Computed values

Compound & Symmetry & Functional & Unit cell dimension a [angstrom] & Length of lattice vector c [angstrom] & D$_{calc}$ [g/cm³] & Average nearest-neighbor distance [angstrom] \\
\hline
tetragonal Sc$_{2}$InN$_{3}$ & I4/mmm, no. 139 & PBEsol & 3.202 & 13.68 & 5.842 & 2.217 \\